Calculated properties

Within RPBE on r2SCAN+rVV10 geometries, a shorted ferroelectric capacitor of (001)-oriented HfO<sub>2</sub> (space group Pca2_1) with LaO-terminated LaNiO<sub>3</sub>(001) electrodes (8 cation planes thick, cubic perovskite LaNiO3 strained to fit the film, abrupt single-domain model, polarization counted from cubic fluorite) (remark: not checked against measurements; the electrode is strained by up to 6.6%; an electrode reconstructed) is found to have a normal component of the electric field within the film (negative if directed against the polarisation) of -1.6 MV/cm.
Within RPBE on r2SCAN+rVV10 geometries, a tetragonal P4mm BaTiO<sub>3</sub>(001) slab between two Ru-terminated RuAl(001) contacts held at the same potential (16 cation planes thick, ending in TiO2 below and BaO above, CsCl-type RuAl strained to fit the film, abrupt single-domain model, polarized toward the top interface) (remark: not checked against measurements; the electrode is strained by up to 5.9%; carriers spilled into the film in r2SCAN+rVV10, so barriers and fields reflect a pinned band edge, not the interface) is found to have a normal component of the electric field within the film (negative if directed against the polarisation) of -2.1 MV/cm.
a shorted capacitor of tetragonal (P42/nmc) ZrO2 (100) between Si-ended CoSi2(001) electrodes (8 cation planes thick, clamped to the polar phase's lattice, pseudocubic indices, fourfold axis in the plane along the polar phase's long axis, fluorite-type CoSi2 strained to fit the film, abrupt single-domain model) was studied in PBEsol on r2SCAN+rVV10 geometries (remark: not checked against measurements; the film's middle turned polar), where its strength of the electric field in the film perpendicular to its plane equals 0.1 MV/cm.
Within r2SCAN+rVV10, an MFM capacitor at V = 0 (film: Pca21 Hf<sub>0.5</sub>Zr<sub>0.5</sub>O<sub>2</sub> (001), both electrodes: TiN (111) with Ti termination) (8 cation planes thick, ordered alloy, rock-salt TiN strained to fit the film, abrupt single-domain model, polarization counted from cubic fluorite, with 1/2 N added for each outermost cation at its top interface, polarized away from the top interface) (remark: not checked against measurements; the film became distorted at an interface) is found to have a normal component of the electric field within the film (negative if directed against the polarisation) of -3.6 MV/cm.
a short-circuited Hf(0001)/HfO<sub>2</sub>(001)/Hf(0001) capacitor with a polar Pca2_1 film (8 cation planes thick, hcp Hf strained to fit the film, abrupt single-domain model, polarization counted from cubic fluorite) was studied in PBEsol on r2SCAN+rVV10 geometries (remark: not checked against measurements; the electrode is strained by up to 5.6%), where its normal component of the electric field within the film (negative if directed against the polarisation) equals 2.3 MV/cm.
Within TASK on r2SCAN+rVV10 geometries, a wurtzite Al<sub>0.67</sub>Sc<sub>0.33</sub>N(0001) film sandwiched between two Al(111) electrodes under short-circuit boundary conditions (8 cation planes thick, ordered alloy with zigzag chains of the rarer cation, fcc Al strained to fit the film, abrupt single-domain model, with 1/3 O added for each outermost cation at its top interface, polarized toward the top interface) (remark: not checked against measurements; an electrode reconstructed) is found to have a normal component of the electric field within the film (negative if directed against the polarisation) of -0.9 MV/cm.
Within RPBE on r2SCAN+rVV10 geometries, a short-circuited metal-ferroelectric-metal capacitor of P4mm PbTiO<sub>3</sub>(001) with SrO-terminated SrVO<sub>3</sub>(001) as the metal (17 cation planes thick, ending in TiO2, cubic perovskite SrVO3 strained to fit the film, abrupt single-domain model) (remark: not checked against measurements; sensitive to spin; carriers spilled into the film in r2SCAN+rVV10, so barriers and fields reflect a pinned band edge, not the interface) is found to have a normal component of the electric field within the film (negative if directed against the polarisation) of -3.7 MV/cm.
a short-circuited TiN(111)/AlN(0001)/TiN(111) capacitor with a wurtzite film and N-terminated electrodes (8 cation planes thick, rock-salt TiN strained to fit the film, abrupt single-domain model) was studied in RPBE on r2SCAN+rVV10 geometries (remark: not checked against measurements; an electrode reconstructed; sensitive to the k-mesh), where its normal component of the electric field within the film (negative if directed against the polarisation) equals 2.2 MV/cm.
a slab of hexagonal wurtzite Al<sub>0.67</sub>Sc<sub>0.33</sub>N(0001) in contact on both sides with the W-terminated surface of short-circuited WN(0001) electrodes (8 cation planes thick, ordered alloy with zigzag chains of the rarer cation, NiAs-type WN strained to fit the film, abrupt single-domain model) was studied in LDA on r2SCAN+rVV10 geometries (remark: not checked against measurements), where its normal component of the electric field within the film (negative if directed against the polarisation) equals 4.7 MV/cm.
Within PBEsol on r2SCAN+rVV10 geometries, a Pca2_1 Hf<sub>0.5</sub>Zr<sub>0.5</sub>O<sub>2</sub>(001) ferroelectric capacitor with W(001) electrodes under short-circuit boundary conditions (8 cation planes thick, ordered alloy, bcc W strained to fit the film, abrupt single-domain model, polarization counted from cubic fluorite) (remark: not checked against measurements; the electrode is strained by up to 5.2%) is found to have a normal component of the electric field within the film (negative if directed against the polarisation) of 1.1 MV/cm.
Within self-consistent HSE06 on r2SCAN+rVV10 geometries, a slab of hexagonal wurtzite AlN(0001) in contact on both sides with the B-terminated surface of short-circuited TiB<sub>2</sub>(0001) electrodes (8 cation planes thick, AlB2-type TiB2 strained to fit the film, abrupt single-domain model) (remark: not checked against measurements; a hybrid is unreliable in the metal) is found to have a normal component of the electric field within the film (negative if directed against the polarisation) of 6.5 MV/cm.
Within RPBE on r2SCAN+rVV10 geometries, a short-circuited metal-ferroelectric-metal capacitor of P4mm BaTiO<sub>3</sub>(001) with SrO-terminated SrRuO<sub>3</sub>(001) as the metal (17 cation planes thick, ending in TiO2, at -0.6% biaxial strain, cubic perovskite SrRuO3 strained to fit the film, abrupt single-domain model) (remark: not checked against measurements; sensitive to spin; a band edge may be pinned at the Fermi level) is found to have a normal component of the electric field within the film (negative if directed against the polarisation) of -2.5 MV/cm.
Within PBEsol on r2SCAN+rVV10 geometries, a shorted capacitor of wurtzite AlN (0001) between O-ended RuO2(101) electrodes (8 cation planes thick, rutile RuO2 strained to fit the film, single domain) (remark: not checked against measurements; an electrode reconstructed; an interface reacted) is found to have a normal component of the electric field within the film (negative if directed against the polarisation) of -7.1 MV/cm.
a tetragonal P4mm KNbO<sub>3</sub>(001) slab between two Ru-terminated RuAl(001) contacts held at the same potential (17 cation planes thick, ending in KO, CsCl-type RuAl strained to fit the film, abrupt single-domain model) was studied in LDA on r2SCAN+rVV10 geometries (remark: not checked against measurements; the electrode is strained by up to 5.8%; sensitive to the k-mesh; carriers spilled into the film in r2SCAN+rVV10, so barriers and fields reflect a pinned band edge, not the interface), where its normal component of the electric field within the film (negative if directed against the polarisation) equals -1.2 MV/cm.
a shorted capacitor of tetragonal (P4mm) KNbO3 (001) between NiO2-ended LaNiO3(001) electrodes (17 cation planes thick, ending in KO, cubic perovskite LaNiO3 strained to fit the film, abrupt single-domain model) was studied in r2SCAN+rVV10 (remark: not checked against measurements; sensitive to spin; carriers spilled into the film in r2SCAN+rVV10, so barriers and fields reflect a pinned band edge, not the interface), where its normal component of the electric field within the film (negative if directed against the polarisation) equals -2.4 MV/cm.
Within r2SCAN+rVV10, a shorted capacitor of tetragonal (P4mm) BaTiO3 (001) between Cr(001) electrodes (17 cation planes thick, ending in BaO, bcc Cr strained to fit the film, abrupt single-domain model, polarity named as it started) (remark: not checked against measurements; the film lost most of its polarization as it relaxed; carriers spilled into the film in r2SCAN+rVV10, so barriers and fields reflect a pinned band edge, not the interface; rough, as the potential in the film isn't linear) is found to have a normal component of the electric field within the film (negative if directed against the polarisation) of 0.0 MV/cm.
Within TASK on r2SCAN+rVV10 geometries, the short-circuited Ru/wz-AlN/Ru heterostructure with all layers (0001)-oriented (12 cation planes thick, hcp Ru strained to fit the film, abrupt single-domain model) (remark: not checked against measurements; sensitive to the k-mesh) is found to have a normal component of the electric field within the film (negative if directed against the polarisation) of 0.5 MV/cm.
Within LDA on r2SCAN+rVV10 geometries, a shorted capacitor of tetragonal (P42/nmc) HfO2 (100) between Mo(110) electrodes (8 cation planes thick, clamped to the polar phase's lattice, pseudocubic indices, fourfold axis in the plane along the polar phase's long axis, bcc Mo strained to fit the film, abrupt single-domain model) (remark: not checked against measurements) is found to have a strength of the electric field in the film perpendicular to its plane of 0.1 MV/cm.
a short-circuited Ru(0001)/Hf<sub>0.5</sub>Zr<sub>0.5</sub>O<sub>2</sub>(111)/Ru(0001) capacitor with a polar Pca2_1 film (6 cation planes thick, ordered alloy, hcp Ru strained to fit the film, abrupt single-domain model, polarization counted from cubic fluorite, with W in place of all the outermost cations and 1 O added for each outermost cation at its top interface, polarized toward the top interface) was studied in PBEsol on r2SCAN+rVV10 geometries (remark: not checked against measurements; the film became distorted at an interface), where its normal component of the electric field within the film (negative if directed against the polarisation) equals -2.1 MV/cm.
an MFM capacitor of P4mm-phase BaTiO<sub>3</sub> (001) with its O-terminated RuO<sub>2</sub>(110) top and bottom electrodes shorted (11 cation planes thick, ending in BaO, rutile RuO2 strained to fit the film, single domain) was studied in LDA on r2SCAN+rVV10 geometries (remark: not checked against measurements; an interface reacted; sensitive to spin), where its normal component of the electric field within the film (negative if directed against the polarisation) equals -0.3 MV/cm.
Within r2SCAN+rVV10, a short-circuited Zr(0001)/Hf<sub>0.5</sub>Zr<sub>0.5</sub>O<sub>2</sub>(001)/Zr(0001) capacitor with a polar Pca2_1 film (8 cation planes thick, ordered alloy, hcp Zr strained to fit the film, abrupt single-domain model, polarization counted from cubic fluorite) (remark: not checked against measurements; the electrode is strained by up to 6.6%; an electrode reconstructed) is found to have a normal component of the electric field within the film (negative if directed against the polarisation) of 2.5 MV/cm.
a tetragonal P4mm PbTiO<sub>3</sub>(001) slab between two Ir-terminated IrAl(001) contacts held at the same potential (16 cation planes thick, ending in TiO2 below and PbO above, CsCl-type IrAl strained to fit the film, abrupt single-domain model, polarized away from the top interface) was studied in LDA on r2SCAN+rVV10 geometries (remark: not checked against measurements; the electrode is strained by up to 8.3%; carriers spilled into the film in r2SCAN+rVV10, so barriers and fields reflect a pinned band edge, not the interface), where its normal component of the electric field within the film (negative if directed against the polarisation) equals -2.5 MV/cm.
the short-circuited Zr/wz-Al<sub>0.75</sub>Sc<sub>0.25</sub>N/Zr heterostructure with all layers (0001)-oriented (8 cation planes thick, ordered alloy with zigzag chains of the rarer cation, hcp Zr strained to fit the film, single domain) was studied in r2SCAN+rVV10 (remark: not checked against measurements; an interface reacted), where its normal component of the electric field within the film (negative if directed against the polarisation) equals 5.4 MV/cm.
Within RPBE on r2SCAN+rVV10 geometries, the short-circuited Pt/PbTiO<sub>3</sub>/Pt heterostructure (tetragonal P4mm film, all layers (001)-oriented) (25 cation planes thick, ending in TiO2, fcc Pt strained to fit the film, abrupt single-domain model) (remark: not checked against measurements) is found to have a normal component of the electric field within the film (negative if directed against the polarisation) of -0.9 MV/cm.
Within PBEsol on r2SCAN+rVV10 geometries, a short-circuited NiSi<sub>2</sub>(111)/ZnO(0001)/NiSi<sub>2</sub>(111) capacitor with a wurtzite film and Si-terminated electrodes (8 cation planes thick, fluorite-type NiSi2 strained to fit the film, abrupt single-domain model) (remark: not checked against measurements; carriers spilled into the film in r2SCAN+rVV10, so barriers and fields reflect a pinned band edge, not the interface) is found to have a normal component of the electric field within the film (negative if directed against the polarisation) of 2.7 MV/cm.
Within RPBE on r2SCAN+rVV10 geometries, a short-circuited Mo(110)/Hf<sub>0.5</sub>Zr<sub>0.5</sub>O<sub>2</sub>(001)/Mo(110) capacitor with a polar Pca2_1 film (8 cation planes thick, ordered alloy, bcc Mo strained to fit the film, abrupt single-domain model, polarization counted from cubic fluorite, with 1/2 H added for each outermost cation at its top interface, polarized away from the top interface) (remark: not checked against measurements) is found to have a normal component of the electric field within the film (negative if directed against the polarisation) of -0.8 MV/cm.
a shorted capacitor of polar (Pca21) HfO2 (001) between Au(111) electrodes (8 cation planes thick, fcc Au strained to fit the film, abrupt single-domain model, polarization counted from cubic fluorite) was studied in LDA on r2SCAN+rVV10 geometries (remark: not checked against measurements; an electrode reconstructed), where its normal component of the electric field within the film (negative if directed against the polarisation) equals -0.1 MV/cm.
the short-circuited Al/KNbO<sub>3</sub>/Al heterostructure (tetragonal P4mm film, all layers (001)-oriented) (16 cation planes thick, ending in NbO2 below and KO above, fcc Al strained to fit the film, abrupt single-domain model, polarized toward the top interface) was studied in TASK on r2SCAN+rVV10 geometries (remark: not checked against measurements; an electrode reconstructed; sensitive to the k-mesh; carriers spilled into the film in r2SCAN+rVV10, so barriers and fields reflect a pinned band edge, not the interface), where its normal component of the electric field within the film (negative if directed against the polarisation) equals 0.2 MV/cm.
a shorted capacitor of tetragonal (P4mm) KNbO3 (001) between Au(001) electrodes (17 cation planes thick, ending in KO, fcc Au strained to fit the film, abrupt single-domain model) was studied in PBEsol on r2SCAN+rVV10 geometries (remark: not checked against measurements; a band edge is near the Fermi level in r2SCAN+rVV10, so carriers may spill into the film), where its normal component of the electric field within the film (negative if directed against the polarisation) equals -1.0 MV/cm.
Within r2SCAN+rVV10, an MFM capacitor at V = 0 (film: Pca21 HfO<sub>2</sub> (111), both electrodes: WN (0001) with N termination) (6 cation planes thick, NiAs-type WN strained to fit the film, abrupt single-domain model, polarization counted from cubic fluorite) (remark: not checked against measurements; the electrode is strained by up to 5.0%; an electrode reconstructed) is found to have a normal component of the electric field within the film (negative if directed against the polarisation) of 5.9 MV/cm.
the short-circuited Ag/BaTiO<sub>3</sub>/Ag heterostructure (tetragonal P4mm film, all layers (001)-oriented) (17 cation planes thick, ending in TiO2, fcc Ag strained to fit the film, abrupt single-domain model) was studied in PBEsol on r2SCAN+rVV10 geometries (remark: not checked against measurements; sensitive to the k-mesh; sensitive to spin; carriers spilled into the film in r2SCAN+rVV10, so barriers and fields reflect a pinned band edge, not the interface), where its normal component of the electric field within the film (negative if directed against the polarisation) equals -0.2 MV/cm.
a slab of hexagonal wurtzite Al<sub>0.67</sub>Sc<sub>0.33</sub>N(0001) in contact on both sides with the Ti-terminated surface of short-circuited TiB<sub>2</sub>(0001) electrodes (8 cation planes thick, ordered alloy with zigzag chains of the rarer cation, AlB2-type TiB2 strained to fit the film, abrupt single-domain model) was studied in PBEsol on r2SCAN+rVV10 geometries (remark: not checked against measurements; the electrode is strained by up to 6.8%; sensitive to spin), where its normal component of the electric field within the film (negative if directed against the polarisation) equals 5.8 MV/cm.